With B2GP-PLYP-D3(BJ)//ωB97X-D3(BJ), we obtain for the gas-phase ion-pair formation e⁻ + LaCl3(PMe3) → LaCl2(PMe3)⁺ + Cl⁻ + e⁻ (remark: not checked against measurements) a thermochemical threshold E_th(0 K) of 7.06 eV.